Calculated properties

C8H14ClGaN6S2 in #2, missing chlorine atom by r2SCAN+rVV10 with HSE06 band edges => zero phonon line (hole capture at charge 0) 1.23 eV, relaxation energy (hole capture at charge 0) 0.30 eV, mean phonon energy (hole capture at charge 0) 119 meV, classical barrier to nonradiative capture (hole capture at charge 0) 0.71 eV, emission peak if radiative (hole capture at charge 0) 0.93 eV, emission width at 300 K (hole capture at charge 0) 0.45 eV
BaY2PtO5 in #127, (0 0 1) slab, terminated by half a plane of O, with BaPt beneath, from the bulk band edges by DFT (r2SCAN) => electron affinity 1.45 eV
Ruddlesden-Popper SrLa2Al2O7 in #139, antisite aluminum on the lanthanum sublattice by r2SCAN with HSE06 band edges => emission width at 300 K (electron capture at charge +1) 0.67 eV
Heusler Rh2CuSn in Fm-3m, (110) surface, ending in Rh2CuSn over Rh2CuSn by DFT (r2SCAN) => tensile surface stress averaged over directions 3.0 N/m
MgHgCd2Se4 in I-42m by r2SCAN+rVV10 with HSE06 band edges => p type limit above valence band 0.13 eV, n type limit below conduction band -0.30 eV
chalcopyrite CuGaSe2 in I-42d, Mg on Cu's site, in the growth that favours it most by r2SCAN with HSE06 band edges (remark: further charges may be stable) => formation energy with Fermi level in mid gap 0.41 eV
CaCoN3 in #12, (0 0 1) slab, N-terminated, with N beneath by DFT (r2SCAN) => calculated gap at face 0.48 eV
gallium(III) phosphide, silicon substitutional on gallium adjacent to a magnesium substitutional on gallium by hybrid DFT (HSE06) => binding energy (positive if they attract) (Mg_Ga(-1) + Si_Ga(+1) → Mg_Ga–Si_Ga(0)) 0.38 eV